ZnAl (I4$_{1}$/amd) | SG4 | resistivity times mean free path, ρλ (in the basal plane) 5.771 10⁻¹⁶ Ω m² | resistivity times mean free path, ρλ (along c) 6.445 10⁻¹⁶ Ω m²
Hg$_{6}$Se$_{5}$Te (P3m1) | r²SCAN | density 7.818 g/cm³ | mean distance to the nearest neighbour 2.692 Å | lattice constant a 4.416 Å | lattice constant c 21.70 Å | mean distance from the Hg site to its 4 nearest neighbours 2.709 Å